HfTaSe4 (P-3m1, no. 164) (+1% biaxial strain in the (0001) plane) was studied in DFT-LDA, where its mean density of states in a window of roughly ±0.2 eV centred on E_F equals 0.433 states/eV per atom.